Within r2SCAN+rVV10 + harmonic transition-state theory on rescaled r2SCAN geometries and vibrations, He_{i} diffusion in WSi2 (I4/mmm) (in the slowest direction, along [001]) (remark: not checked against measurements; most of the impurity would be trapped at vacancies, so a measured diffusivity would be lower) is found to have a base-10 logarithm of the diffusivity D (m²/s) at 100 °C of -25.2, a base-10 logarithm of the diffusivity D (m²/s) at 400 °C of -16.3, a base-10 logarithm of the diffusivity D (m²/s) at 800 °C of -12.2, an activation energy for diffusion from the Arrhenius slope at 400 °C of 1.47 eV and a log10 of the diffusion pre-exponential factor D0 (m²/s) at 400 °C of -5.3.